First-principles data

r2SCAN predicts that SnGeN2 [R-3m] has a mean density of states in a window of roughly ±0.4 eV centred on E_F of 0.129 states/eV per atom.
BEEF-vdW predicts that In5AlP3Sb3 [Amm2] has a mean density of states in a window of roughly ±0.4 eV centred on E_F of 0.398 states/eV per atom.
PBEsol predicts that Sc3YN2 [P63/mmc] (under an applied pressure of 2 GPa) has a mean density of states in a window of roughly ±0.4 eV centred on E_F of 0.693 states/eV per atom.
rev-vdW-DF2 gives MoSeTe [Pm] a mean density of states in a window of roughly ±0.4 eV centred on E_F of 0.337 states/eV per atom.